RPBE gives W substituting for Co at the (112)[1$\bar{1}$0] Σ3 symmetric tilt grain boundary in fluorite-type CoSi$_2$ (1.04 nm² per solute atom) (remark: not checked against measurements) a segregation energy from its most stable form, off the lattice sites beside an empty Co site, in bulk CoSi2 (negative if bound) (most stable site) of -1.09 eV.